At the DD-PBE0 level, nitrogen substituting for oxygen in amorphous InGaZnO4 with a low density of 4.75 g/cm³ (site: O, original coordination: 2 Ga (1.83, 1.85 Å) + 1 Zn (1.90 Å), Fermi level: CBM, reference states: ½N2 and ½O2) (remark: a learned potential made the glass; not checked against measurements, and a related check on crystals missed; one site in one model) shows a formation energy (charge -1) of 3.89 eV.